Simulation summary

Within ωB97X-D3(BJ), the gas-phase reaction Al(CH3)3 + HOSiH2OSiH2OH → Al(OSiH2OSiH2OH)(CH3)2 + CH4 (second reactant: a molecular model of a pair of neighbouring silanols; surface modeled: silica) is found to have a H-O Mayer bond order (longer reacting bond in the second reactant) of 0.93.
the gas-phase reaction MoOCl4 + HOSiH2OSiH2OH → MoO(OSiH2OSiH2OH)Cl3 + HCl (second reactant: a molecular model of a pair of neighbouring silanols; surface modeled: silica) was studied in ωB97X-D3(BJ), where its H-O Mayer bond order (longer reacting bond in the second reactant) equals 0.93.
Within ωB97X-D3(BJ), the gas-phase reaction Hf(CH3O)3Cp + HOSiH2OSiH2OH → Hf(OSiH2OSiH2OH)(CH3O)2Cp + CH3OH (second reactant: a molecular model of a pair of neighbouring silanols; surface modeled: silica) is found to have a H-O Mayer bond order (longer reacting bond in the second reactant) of 0.93.
the gas-phase reaction Si(CH3)2(N(CH3)2)2 + HOSiH2OSiH2OH → Si(CH3)2(N(CH3)2)(OSiH2OSiH2OH) + HN(CH3)2 (second reactant: a molecular model of a pair of neighbouring silanols; surface modeled: silica) was studied in ωB97X-D3(BJ), where its H-O Mayer bond order (longer reacting bond in the second reactant) equals 0.93.
Within ωB97X-D3(BJ), the gas-phase reaction HfCpCl3 + HOSiH2OSiH2OH → Hf(OSiH2OSiH2OH)Cl3 + CpH (second reactant: a molecular model of a pair of neighbouring silanols; surface modeled: silica) is found to have a H-O Mayer bond order (longer reacting bond in the second reactant) of 0.93.